{"compound": "hexagonal ZrRhGa", "space_group": "P-62m", "system": "crystal structure from r2SCAN", "method": "LAK", "product ρλ of resistivity and mean free path (constant mean free path, along a) [×10⁻¹⁶ Ω m²]": 27.1, "product ρλ of resistivity and mean free path (constant mean free path, along c) [×10⁻¹⁶ Ω m²]": 10.8, "product ρλ of resistivity and mean free path (constant mean free path, from the conductivity's mean over directions) [×10⁻¹⁶ Ω m²]": 18.1}